Crystal & Space group & Case & Method & Remark & γ$_{surf}$ [J m-2] \\
\hline
Au$_6$Ag$_2$In (001) & C2/m & film thickness 8.2 Å & SevenNet-l3i5 (machine-learned potential) & - & 0.8 \\
RhSb (001) & Pnma & film thickness 15.8 Å & PET-OMAD-S (machine-learned potential) & - & 1.1 \\
SmNi2Ge2 & I4/mmm & (100) surface, 8.1 Å film & CHGNet 0.3.0 (machine-learned potential) & - & 0.8 \\
Y$_3$NbRu$_4$ (110) & P4/mmm & film thickness 6.9 Å & GGA-PBEsol & - & 1.9 \\
Zr$_3$CoBi (010) & P2$_1$/m & film thickness 7.9 Å & HSE & doubtful: it includes the strain energy of another functional's geometry & 1.6 \\
Ta3W4 & I4/mmm & (101) surface, 9.5 Å film & HSE12 & doubtful: it includes the strain energy of another functional's geometry & 4.0 \\
NbCr (110) & Pm$\bar{3}$m & film thickness 10.8 Å & GGA-PBEsol & - & 2.8 \\
Hf$_5$Ru$_6$Sn (001) & Immm & film thickness 6.8 Å & r2SCAN+SOC & doubtful: it includes the strain energy of another functional's geometry & 2.8 \\